Computed values

Crystal; Symmetry; System; Theory; Remark; Result
an extra Ni atom in amorphous Y2O3; -; mean over cells' lowest sites; r2SCAN+rVV10 on r2SCAN geometries; "not checked against measurements; a learned potential made the glass; charge or spin leaves the guest in some cells; an electronic state is unsure"; ε(-/0) − Ev 3.71 eV
reactant complex of the gas-phase abstraction Ir(Me-amd)(CO)2 + O → Ir(CH3NC(CH2)NCH3)(CO)2 + OH; -; "triplet; Me-amd: N,N'-dimethylacetamidinate"; PBE0-D3(BJ)//ωB97X-D3(BJ); not checked against measurements; enthalpy relative to the separated reactants at 298 K -113.6 kJ/mol
Ag_Cu at the (211) twin boundary in θ-CuAl₂; -; one solute atom per 0.74 nm²; r²SCAN; not checked against measurements; minimum segregation energy over all sites, relative to a substitutional site in bulk CuAl₂ (negative if bound) -0.17 eV
NbAs; I41md; free-standing 4.12 nm thick (001) film, 28 atomic layers, unlike faces with the top one Nb-terminated; PBEsol on rescaled r2SCAN geometries; -; "maximum atomic magnetic moment 0.77 μB; algebraically smallest magnetic moment on any atom (largest moment defined as positive) -0.02 μB; Σμ_i over all atoms in the 28-atom cell 0.78 μB"
HZO; Pc, monoclinic; C–La complex (C_O–La_Zr), polar orthorhombic phase, Hf and Zr in alternate (001) planes, charge 0, spin 1/2, on the O site with 1 Hf and 2 Zr at a mean 2.11 Å, about C1 symmetry, nucleus: Hf with 6 O at 1.99 to 2.28 Å and 1 C at 2.16 Å, 2.16 Å from the atom with the most spin; r2SCAN on HSE06 geometries; -; net unpaired spin inside the atomic Voronoi polyhedron -0.005 electrons
β-Si₃N₄(0001) functionalized with NH₂ at 6.0/nm² and NH at 6.0/nm²; -; "band of the antisymmetric C-H stretch of CH2 bonded to two C (mixed with the antisymmetric C-H stretch of CH3 bonded to C; one mode per cell) at the reacting site after the step N-H* + Si(nPr)(OMe)3 → N-Si(nPr)(OMe)2* + MeOH, 1.5 nm² cell"; r2SCAN+rVV10; "such values missed their lab check in r2SCAN+rVV10; the product may have lower forms"; "harmonic normal-mode frequency 3046 cm-1; ν_anh (Morse estimate) 2915 cm-1; harmonic wavenumber after deuteration (H → D) 2256 cm-1"
monoclinic hafnium dioxide; P2₁/c, monoclinic; S–Zr complex (S_O–Zr_Hf), charge +1, spin 1/2, on the O site with 3 Hf at a mean 2.08 Å, about C1 symmetry, nucleus: Hf with 6 O at 2.05 to 2.25 Å and 1 S at 2.43 Å, 2.43 Å from the atom with the most spin; r2SCAN on HSE06 geometries; "this charge is never the stable one; the isotropic part lacks core polarization"; "¹⁷⁷Hf Fermi contact hyperfine interaction 9.03 MHz; axial part (A∥ − A_iso)/2 of the ¹⁷⁷Hf hyperfine tensor 3.09 MHz"
amorphous phase of In-Ga-Zn-O with 3:1:1 cation stoichiometry; -; "Zn atom (bonded to 4 O; 3.73 Å from the defect) at an O vacancy holding one H (charge +1; as H on metal; the missing O was bonded to 1 In and 2 Ga; nearest metals Ga at 1.9 Å, Ga at 2.2 Å, In at 2.8 Å, In at 3.4 Å and In at 3.5 Å)"; r²SCAN; "such values missed their lab check; a learned potential made the glass; the sign means little, as η is near 1"; "⁶⁷Zn NMR quadrupolar coupling parameter C_Q -19.3 MHz; quadrupolar asymmetry parameter ηQ 0.94"
amorphous In-Zn-O with In:Zn = 2:1; -; "O atom (neighbours Zn at 1.97 Å (which has 4 O), In at 2.20 Å (5 O), In at 2.27 Å (7 O), In at 2.37 Å (6 O); 2.76 Å from the defect) at an O vacancy (charge +2; the missing O was bonded to 3 In; nearest metals In at 2.1 Å, In at 2.6 Å, In at 3.4 Å, In at 3.5 Å and In at 3.5 Å)"; r2SCAN with half a core hole; "such values missed their lab check; a learned potential made the glass"; "O K-edge XAS onset shift vs. the same atom in the defect-free structure -0.43 eV; O K-edge absorption centroid shift relative to the same atom without the defect -0.19 eV"
zinc-blende InP; F-43m; vacancy of P next to interstitial H, charge +1, spin 1/2, about Cs symmetry, nucleus: In with 4 P at 2.55 to 2.56 Å, 4.23 Å from the atom with the most spin, mean of 2 alike; HSE; "this charge is never the stable one; the isotropic part lacks core polarization"; "¹¹⁵In hyperfine A-tensor eigenvalue with the smallest absolute value 127 MHz; ¹¹⁵In A-tensor principal component (middle in magnitude) 130 MHz; ¹¹⁵In HFC tensor principal value of greatest magnitude 152 MHz"
trisilylamine adsorbed on bare wurtzite ZnO(10-10); -; coverage 0.75 per nm², intact; r2SCAN+rVV10; at best metastable, as a reacted form is lower in r2SCAN+rVV10; "Bader net charge on the adsorbed molecule or its fragments 0.13 e; ΔE_vac on adsorption -0.44 eV"
tetragonal strontium titanium oxide; I4/mcm, tetragonal; vacancy–H complex (Va_O–Hᵢ), charge +1, Cs but nearly C2v symmetry; PBEsol at r2SCAN's lattice; "the perfect host has unstable modes in r2SCAN; the H fills the vacancy"; average distance between the defect H and its 2 neighbouring Ti atoms in a supercell of 70 lattice sites sampled at a single k-point 2.063 Å
3C-SiC crystal (F-43m) with 3.0×10²¹ magnesium atoms per cubic centimeter incorporated on 6.25% of its carbon sites; -; periodic array of neutral dopants, at the undoped r2SCAN lattice, site symmetry 3m, no spin-orbit coupling; r²SCAN; "not checked against measurements; another form is close in energy, and other methods may prefer it"; "shift caused by doping in the lowest of the levels split from the top of the valence band -0.355 eV; spectral weight (SW) of the lowest of the levels split from the top of the valence band 38 %; valence band edge shift due to doping (second split component from the bottom) -0.277 eV; spectral weight of the second-lowest sublevel of the split valence band edge 24 %; doping-induced shift of the third-lowest level into which the valence band edge splits 1.400 eV; spectral weight of the third-lowest level of the split top of the valence band 9 %"
interfacial Ge in the Mo(110)/Ta-TaN(0001) coincidence interface (Ta-terminated TaN, WC structure type); -; one solute atom per 1.05 nm², matched at 15:14 surface cells, rotated by 0.4°, TaN strained by 1.4% and -0.7%; RPBE; "the same calculation in r2SCAN missed its lab check; an idealized interface, with no sites tried inside the TaN"; change in ideal work of separation per segregant atom, Rice-Wang thermodynamic model, segregant on the TaN fracture surface (negative if embrittling) -0.84 eV
unfunctionalized RuAl(110); -; ordered monolayer of the thiol C6HF5S (R-SH → RS* + ½ H2, R = pentafluorophenyl), 3.19 molecules per nm², 2 per cell; optB88-vdW on rev-vdW-DF2 geometries; "not checked against measurements; r2SCAN+rVV10's magnetism here may be an artefact; noisy by about 0.05 eV"; work function of the surface without the monolayer 4.92 eV
dinickel silicide; Pnma, orthorhombic; Be hopping between interstitial positions, axes b < a < c; PBEsol on r2SCAN geometries; not checked against measurements; "Em along [010] 0.67 eV; migration energy in the (100) plane 0.95 eV; barrier to long-range 3D migration 0.93 eV; highest saddle-point energy along the Be diffusion path relative to bulk Be 2.82 eV"
third intermediate (INT3) in the aqueous HF cleavage of the Si-N bond of SiF₃-N(CH₃)SiH₃, a cluster model of SiCN; -; "3 further explicit waters, etchant at 1 mol/L, associative path; at this point: adduct"; B3LYP-D4/C-PCM; -; "internuclear distance of the scissile Si–N bond to the leaving group 1.974 Å; new Si–O bond length 1.877 Å; angle between the newly formed bond and the leaving-group bond 85 deg"
amorphous phase of In-Ga-Zn-O with 4:1:1 cation stoichiometry; -; "O atom (bonded to 3 In; 3.65 Å from the defect) at an O vacancy (charge +2; the missing O was bonded to 4 In; nearest metals In at 2.0 Å, In at 2.6 Å, In at 2.6 Å, In at 2.7 Å and In at 3.6 Å)"; r²SCAN; "not checked against measurements; a learned potential made the glass; includes a lasting rearrangement of the glass; without the cell's charged background, about 0.2 eV higher per unit of positive charge; with the core hole its sign may differ"; "O 1s binding energy shift without final-state effects, relative to the O average in the defect-free film -0.31 eV; change in the atom's initial-state O 1s binding energy on introducing the defect -0.13 eV"
gallium(III) arsenide; -; vanadium substitutional on Ga, charge -1, spin 3/2, about C3v symmetry, nucleus: As with 4 Ga at 2.44 to 2.45 Å, 6.31 Å from the atom with the most spin, mean of 3 alike; r2SCAN on HSE06 geometries; -; net unpaired spin inside the atomic Voronoi polyhedron 0.012 electrons
fivefold-coordinated site on ScF₃(100); -; ligand transfer F* + Al(C2H5)3 → C2H5* + AlF(C2H5)2, which hands C2H5 to a top Sc atom (originally bonded to 5 F), 1.62 nm² cell; rev-vdW-DF2//r2SCAN+rVV10; not checked against measurements; "reactant adsorption energy before reaction (negative means binding) -1.73 eV; energy change from the separated reactants to the products as adsorbed, desorption not included -0.69 eV; reaction energy ΔE = E(separated products) − E(separated reactants), lowest-energy surface structure found 0.77 eV"
(101) surface of α-cristobalite SiO₂ with 4.9 Q³ silanols per nm²; -; "reaction O-SiHCl2* + H2O2 → O-SiHCl(OOH)* + HCl (co-reactant's ligand exchange; following O-H* + SiHCl3 → O-SiHCl2* + HCl; the grafted Si is bonded to one O of the surface), 1.63 nm² cell"; r2SCAN+rVV10; "this method missed its lab check on barriers; a higher saddle may lie on the way"; "activation energy from the adsorbed state 0.52 eV; saddle-point energy relative to the reactant asymptote -0.15 eV; reverse barrier height measured from the adsorbed product state 0.41 eV"
shorted Hf₀.₅Zr₀.₅O₂-based FeCAP (Pca21 phase, (001) orientation) with CoSi₂(001) electrodes terminated by silicon; -; 8 cation planes thick, ordered alloy, fluorite-type CoSi2 strained to fit the film, abrupt single-domain model, polarization counted from cubic fluorite, with 1 O added for each outermost cation at its top interface, at the bottom electrode; LDA on r2SCAN+rVV10 geometries; "the same calculation in r2SCAN+rVV10 missed its lab check; the electrode is strained by up to 5.1%; an electrode reconstructed; includes any change in the interface's bonding"; ferroelectric modulation of the electron barrier height (polarisation away from minus towards the electrode) -0.04 eV
hydroxylated anatase TiO₂(001) slab with 4.7 terminally bound OH per nm² of surface; -; "surface O atom (bonded to Ti, and to Ti of the adsorbate; accepting an H bond from O; 0.1 Å above the adsorbate-free surface's top heavy atom) beside the adsorbed product of the step O-H* + Ti(C5Me5)(OMe)3 → O-Ti(C5Me5)(OMe)2* + MeOH, coverage 0.78 per nm²"; HSE06 ΔSCF on r2SCAN+rVV10 geometries; "its lab check passed, but had no case like this; the real surface's full reconstruction is left out; the product may have lower forms"; "O 1s BE (vs. E_vac of the adsorbate-free surface, one-point calibration to experiment) 535.67 eV; EB(O 1s) − EB(substrate O 1s) -0.08 eV"
surface step Si₃H₈* → SiH₃SiH₂* + SiH₃* on Si-terminated C54-TiSi₂(111) with a preadsorbed N(CH₃)₂ coverage of 3.7 nm⁻²; -; 1.36 nm² cell; harmonic transition-state theory on rev-vdW-DF2; "this method missed its lab check on clean surfaces' barriers; an adsorbed state may be short-lived; it may split as it lands; the layer rearranges into a higher form than its reference, and a lower one may exist; a lower path, on which other bonds change too, may exist"; "log10 of the forward rate coefficient in s⁻¹ at 200 °C -3.8; log10 of the forward rate coefficient in s⁻¹ at 300 °C -1.5; log10 of the forward rate coefficient in s⁻¹ at 400 °C 0.2"
BAs (F-43m) with Se on 1.56% of the As sites (5.7×10²⁰ cm⁻³); -; periodic array of neutral dopants, at the undoped r2SCAN lattice, no spin-orbit coupling; TASK on r2SCAN geometries; the same calculation in HSE06 missed its lab check; calculated doping-induced band gap change between the host-like band edges -0.028 eV
missing O atom near the interface of amorphous La₂O₃ with amorphous SiO₂; -; 4.0 Å into the amorphous La2O3 from interface 2, at a site bonded to 4 La; HISS; "one site in one model; the glass itself may hold the carrier; the same calculation in HSE06 missed its lab check"; thermodynamic transition level ε(0/-1) relative to the valence band maximum of amorphous La₂O₃ 4.86 eV
aluminum antimonide; -; Rh substitutional on Al (Rh_Al); r2SCAN+rVV10; this charge state isn't settled; "d_min(Rh–Sb), q = 0 2.55 Å; Δr(Rh) from the lattice site, q = 0 0.26 Å; d_min(Rh–Sb), q = -1 2.56 Å; Δr(Rh) from the lattice site, q = -1 0.18 Å; d_min(Rh–Sb), q = -2 2.55 Å; Δr(Rh) from the lattice site, q = -2 0.21 Å"
S at a subsurface interstitial site of Pt(111); -; 2.1 S atoms/nm², most stable site up to 2.15 Å deep; rev-vdW-DF2; this method missed its lab check on pure metals; "absorption energy (μ_S = E(H₂S) − E(H₂), gas-phase references, exothermic negative) 0.74 eV; ΔE relative to on-surface S 2.83 eV"
adsorbate-free W(110); -; "surface W atom (bonded to 10 W, and to Si of the adsorbate; level with the adsorbate-free surface's top heavy atom) beside intact adsorbed SiH2Cl2, coverage 0.88 per nm²"; r2SCAN ΔSCF on r2SCAN+rVV10 geometries; "its lab check passed, but had no case like this; at best metastable, as a reacted form is lower"; "W 4f7/2 core-level binding energy (CLBE, Fermi-level reference, aligned to one measured peak) 31.20 eV; EB(W 4f7/2) − EB(substrate W 4f7/2) -0.19 eV; W 4f7/2 XPS shift due to initial-state effects, measured from the substrate's own peak -0.02 eV; final-state contribution to the W 4f7/2 core-level shift relative to the substrate peak -0.17 eV"
Zn₄SeS₃; P4̄3m, cubic; Ge substitutional on Zn (Ge_Zn), an ordered alloy; r2SCAN with HSE06 band edges; "a charge may not be stable; the host's gap may be too narrow"; "ε(+/2+) − Ev 1.30 eV; Ec − ε(+/2+) 1.73 eV; ε(0/+) − Ev 1.43 eV; Ec − ε(0/+) 1.61 eV"
diamond(100)-(2×1), with one F on each dimer atom; -; etch step (*C)2(*CF)CF + HF(g) → (*C)2CF2 + *CHF (HF breaking the C-C dimer bond), 1.01 nm² cell; transition-state theory on HSE06-D3(BJ)//r2SCAN+rVV10; r2SCAN+rVV10 missed its lab check on barriers; "log10 of the rate of passage through the TS in s⁻¹ per free site from the gas-phase reactant at 1 Torr and 25 °C -108.5; log10 of the rate of passage through the TS in s⁻¹ per free site from the gas-phase reactant at 1 Torr and 250 °C -60.9; log10 of the rate of passage through the TS in s⁻¹ per free site from the gas-phase reactant at 1 Torr and 600 °C -35.5"
the reaction CH3CHCH2* → CH2CHCH2* + H* on Rh(100); -; -; rev-vdW-DF2; this method missed its lab check; "barrier height from the adsorbed reactant to the transition state 0.22 eV; ETS − E(gas-phase reactant) -1.21 eV"